Calculated properties

TASK on r2SCAN geometries gives SiGe (F-43m) with O on 1.56% of the Si sites (3.7×10²⁰ cm⁻³) (ordered alloy, periodic array of neutral dopants, at the undoped r2SCAN lattice, site symmetry 3m, no spin-orbit coupling) (remark: not checked against measurements; another form is close in energy, and other methods may prefer it) a shift of the valence band edge on doping (aligned at the host's cores) of -0.054 eV, a spectral weight kept by the valence band edge of 90 %, a share of the valence band edge on O of 0.9 %, a shift of the conduction band edge on doping (aligned at the host's cores) of 0.052 eV, a spectral weight kept by the conduction band edge of 91 % and a share of the conduction band edge on O of 0.6 %.